compound & space group & case & theory & result \\
\hline
LuNbO4 & I41/amd & - & HSE06 & energy of formation -3.14 eV/atom \\
Ti4Ta3N8 & P4332, #212 & - & r2SCAN & calculated band gap 0.00 eV \\
Ti3Re6Al & Amm2 & (010) surface & PBEsol & work function 4.79 eV \\
SmNiB4 & Cmmm, #65 & - & r2SCAN & shear modulus 144 GPa; Young's modulus 347 GPa \\